Calculated properties

| formula | symmetry | case | functional | result |
|---|---|---|---|---|
| tetragonal Li4NH | I4_1/a, tetragonal | wavelength: 589 | HSE06 with independent particles, at 589 nm | real part of the refractive index at 589 nm from HSE06 bands (provided the direct gap exceeds the photon energy) 2.16; birefringence Δn at 589 nm from the HSE06 band structure (for a photon energy below the direct gap) 0.141 |
| hexagonal ZrFe3Si2 | P6/mmm, hexagonal | - | DFT-r2SCAN | largest local moment 2.37 μ_B; saturation magnetization 0.00 T; magnitude of the spin polarization at the Fermi level 0.00 %; energy by which FM order is favored over the best competing order -111 meV per magnetic atom |
| orthorhombic Ca3Al2Si2 (001) surface | Immm, orthorhombic | - | DFT-r2SCAN | work function Φ 2.1 eV |
| tetragonal HfZnAl2 | P4/mmm, tetragonal | - | r2SCAN+rVV10 | shear elastic modulus 89 GPa; Young's modulus E 213 GPa |
| monoclinic SnPN3 | P2_1, monoclinic | - | DFT-r2SCAN | volume per atom 14 Å³ per atom |
| triclinic Bi3W2AsO12 | P1, triclinic | - | strained cells' levels (r2SCAN, without spin-orbit coupling) | electron deformation potential 3.0 eV |
| tetragonal Ag2GaBSe4 | I-4, tetragonal | - | DFT-HSE06 | total (electronic + ionic) dielectric constant 10 |
| hexagonal YRh5 | P6/mmm, hexagonal | - | DFT-r2SCAN | crystallographic density Dx 10.04 g/cm^3; decomposition energy (negative if stable) 79 meV atom⁻¹; E_coh 5.54 eV per atom; DOS at EF 1.16 per eV per atom |
| orthorhombic AgCdInS3 (110) surface | C222_1, orthorhombic | - | DFT-r2SCAN | surface formation energy 0.5 J/m² |
| monoclinic Li5NbO5 | C2/m, monoclinic | - | DFT-HSE06 | enthalpy of formation -2.3 eV per atom |
| GaNbO4 | C2/m | temperature: 300 | DFT-HSE06 | lattice thermal cond. κ_latt ∥ c (T = 300 K, HSE06, Boltzmann eq.) 8.39 W m-1 K-1 |
| tetragonal Nb3Al2 (310) surface | P4/mbm, tetragonal | - | DFT-r2SCAN | surface formation energy 2.4 J/m² |
| monoclinic AgMg2InSe4 | Cm, monoclinic | - | DFT-HSE06 | calculated energy gap 1.1 eV |
| orthorhombic Cu2HgSiSeS3 | Pmn2_1, orthorhombic | - | r2SCANh | enthalpy of formation -0.5 eV per atom |
| rhombohedral Ho6WO12 | R-3, rhombohedral | - | the Bethe-Salpeter equation (on r2SCAN's bands) | Eb^BSE (lowest singlet exciton) 1.025 eV; singlet–triplet energy gap ΔEST 215.1 meV; oscillator strength of the first bright exciton along its strongest polarization direction 0.5 per nm³; total oscillator strength per unit volume of the lowest-energy bright exciton 0.18 per nm³; energy of the first non-dark singlet exciton relative to the lowest singlet 281 meV; first bright exciton energy above S1 356 meV |
| orthorhombic YNiO3 (010) surface | - | - | DFT-r2SCAN | surface formation energy 1.5 J/m² |